DFT results

formula	symmetry	case	theory	result
orthorhombic B$_{2}$O$_{3}$	Cmc2$_{1}$, No. 36	(1 0 0) facet	r²SCAN	ionization potential 8.8 eV
Co2Hf2NbN5	P21/m	-	r²SCAN	largest atomic magnetic moment 1.96 Bohr magnetons; saturation magnetization 0.00 T; ferromagnetic stabilization energy relative to the lowest competing magnetic order -38 meV per magnetic atom